Simulation summary

compound & symmetry & functional & remark & result \\
\hline
YTa₄C₅ & #87 & DFT (r2SCAN) & - & calculated density 12.27 g cm⁻³; cohesive energy 8.02 eV atom⁻¹; total DOS at the Fermi energy 0.26 per eV per atom \\
LiMgFeO₃ & #44 & r2SCAN+U & - & computed E_gap 2.03 eV \\
NaLiV₂O₄ & #12 & r2SCAN+U & - & formation energy -2.41 eV atom⁻¹ \\
KFe₂Te₂ & #65 & DFT (r2SCAN) & the magnetic order is undecided & maximum local magnetic moment 3.08 μB; volume magnetization μ0M 0.00 T \\